DFT results

We ran HSE06 on Os on Si's site in 4H-SiC (P63mc) (4H polytype, charge +1, spin 1/2, on the quasi-cubic site of Si, about Cs symmetry, nucleus: Si with 4 C at 1.87 to 1.90 Å, 3.14 Å from the atom with the most spin, mean of 2 alike) (remark: the isotropic part lacks core polarization) and found that its ²⁹Si A-tensor principal component of least magnitude is -21.4 MHz, its ²⁹Si hyperfine parameter A2 (principal values ordered by magnitude) is -21.7 MHz and its largest-magnitude principal component of A(²⁹Si) is -31.8 MHz.

When a Se–Te defect pair (SeSi–TeSi) in c-elemental silicon (charge +1, spin 1/2, about C3v symmetry, nucleus: Si with 3 Si at 2.33 to 2.34 Å and 1 Se at 2.41 Å, with the most spin, mean of 3 alike) is calculated with HSE06 (remark: probably depends on the cell's size; sensitive to the k-mesh; the isotropic part lacks core polarization), the ²⁹Si A-tensor principal component of least magnitude is -11.7 MHz, the ²⁹Si hyperfine parameter A2 (principal values ordered by magnitude) is -11.9 MHz and the largest-magnitude principal component of A(²⁹Si) is -43.7 MHz.

When a S–vacancy defect pair (SO–VO) in quartz (silicon dioxide) (P3221) (charge -1, spin 1/2, about C1 symmetry, nucleus: Si with 4 O at 1.58 to 1.62 Å, 5.18 Å from the atom with the most spin) is calculated with HSE06 (remark: a lower, rearranged state exists; the isotropic part lacks core polarization), the ²⁹Si A-tensor principal component of least magnitude is -16.4 MHz, the ²⁹Si hyperfine parameter A2 (principal values ordered by magnitude) is -16.6 MHz and the largest-magnitude principal component of A(²⁹Si) is -20.4 MHz.